First-principles data

Within rev-vdW-DF2//r2SCAN+rVV10, the reaction O-[C5H13O2Si]* + HfI4 → O-HfI3* + [C5H13O2Si]I at a full inhibitor layer of trimethoxy(propyl)silane (bound by Si(nPr)(OMe)3 + H* → SiC5H13O2* + CH4O; 2.8 per nm²) on non-crystalline SiO₂ with 4.1 surface OH groups per square nanometer (supercell area of 1.45 nm²) (remark: not checked against measurements; one patch of a glass that a learned potential made; the separated products may be too high; the slab has a lower form) is found to have a ΔE_rxn (separated reactants → separated products) of 0.05 eV.
An O atom (bonded to 1 In, 1 Ga and 1 Zn at 1.83 to 2.10 Å) in In-Ga-Zn oxide (amorphous, 4:2:3 metal atomic ratio) (non-defective cell, melt-quench realization 4) was studied in LAK on r2SCAN geometries (remark: such values missed their lab check; a learned potential made the glass), where its ¹⁷O quadrupole coupling constant (C_Q) equals 4.36 MHz.
Within CCSD(T)//ωB97X-D3(BJ), the gas-phase dissociative electron attachment e⁻ + Ir(MeCp) → Ir + MeCp⁻ (remark: not checked against measurements; includes a large, rough spin-orbit shift) is found to have a 0 K thermochemical threshold energy of 1.35 eV.
Within rev-vdW-DF2, H2 adsorbed on Al/Co-terminated CoAl(110) (remark: some starts fell apart, so it may be short-lived) is found to have a length of the H–H bond in the adsorbed state of 0.75 Å.
the gas-phase reaction AlMe3(NH3) → AlMe3 + NH3 was studied in r2SCAN-D4//PBE0-D3(BJ) (remark: this method missed its lab check), where its reaction enthalpy for bond cleavage at 298 K equals 100.1 kJ mol⁻¹.
Within ωB97X-D3(BJ), the reactant complex of the gas-phase ligand exchange Cu(acac)2 + SiH2Cl2 → Cu(acac)Cl + SiH2ClOC(CH3)(CHC(CH3)(O)) (doublet; acac: acetylacetonate) is found to have a r(Si–O) for the bond made in the reaction of 2.99 Å and a Si-O Mayer bond order (bond formed by the reaction) of 0.04.
An O atom (bonded to 2 In and 1 Ga; 3.20 Å from the defect) at an O vacancy holding one H (charge +1; as H on metal; the missing O was bonded to 1 In and 2 Ga; nearest metals Ga at 2.0 Å, In at 2.0 Å, Ga at 2.4 Å, Ga at 3.5 Å and Zn at 3.5 Å) in In-Ga-Zn oxide (amorphous, 2:3:1 metal atomic ratio) was studied in r2SCAN (remark: not checked against measurements; a learned potential made the glass; without the cell's charged background, about 0.2 eV higher per unit of positive charge; with the core hole its sign may differ), where its initial-state oxygen 1s core-electron binding energy minus its mean value in the film without defects equals 0.04 eV and its initial-state ΔBE(O 1s) vs. the same atom without the defect equals 0.04 eV.
Within transition-state theory on optB88-vdW//r2SCAN+rVV10, the reaction Ge-H* + BuSH → Ge-SBu* + H2 (BuSH = butanethiol) on Ge(100)-(2×1), with one H on each dimer atom (1.28 nm² cell, gas at 10 Pa) (remark: not checked against measurements) is found to have a log10 of the desorption rate constant of the gaseous product in s⁻¹ at 250 °C of 12.7.
Within HSE06 on r2SCAN+rVV10 geometries, an isolated slab with 8 metal-atom layers built from bulk ferroelectric Pca21 HfO₂ in the (011) orientation (polar axis along c, 3 O replaced by NH on each surface per 37 Å² cell) (remark: not checked against measurements; sensitive to the arrangement of H) is found to have a vacuum level offset ΔE_vac (positive polar face minus negative polar face) of -1.38 eV.
(O₂)_i in amorphous In–Ga–Zn–O (In:Ga:Zn = 2:1:2) (at a site next to a void, relaxing in charge state 0 to triplet O₂ with one O–Zn bond of 2.36 Å and the other O not bonded to any metal) was studied in HSE06 (relaxed in HSE06) (remark: a learned potential made the glass; not checked against measurements, and a related check on crystals missed; one site in one model), where its trap depth E_c − E_t (0/-2) equals 0.30 eV, its trap depth E_c − E_t (0/-1) equals 0.40 eV and its trap depth E_c − E_t (-1/-2) equals 0.20 eV.
Within r2SCAN ΔSCF on r2SCAN+rVV10 geometries, a C atom (in C2H6In; bonded to 3 H and In; one of 2 alike) of the adsorbed product of the step N-H* + InMe3 → N-InMe2* + CH4 on β-Si₃N₄(0001) surface with 6.0 NH₂ and 6.0 NH groups per nm² (surface coverage 0.67 nm⁻²) (remark: its lab check passed, but had no case like this; the product may have lower forms) is found to have a C 1s core ionization energy (relative to the vacuum level of the surface with no adsorbate, calibrated using one experimental peak) of 287.32 eV.
Within PBEsol, the band of the O-H stretch of hydrogen-bonded OH bonded to Ga (2 modes per cell) on hydroxylated β-Ga2O3(010), with 5.8 terminal OH and 5.8 bridging OH per nm² (1.4 nm² cell) (remark: not checked against measurements; rough, from few k-points) is found to have an I_IR per cell (in-plane, x + y) of 2000 km/mol.